First-principles data

[LDA] Br4OTlW (space group C2/m, #12): mean atomic volume = 23.4 A^3/atom
[LDA] AuIrO2 (space group P6_3/mmc, #194): E_form = -0.52 eV per atom
[LDA] Si2VW (space group P-6m2, #187): E_form = -0.23 eV per atom
[HSE] MgZnZr (space group P4/nmm, #129), biaxially strained by +3.6% in the (001) plane, cell otherwise fixed (remark: without LO-TO splitting): highest optical phonon frequency at Γ = 202 cm^-1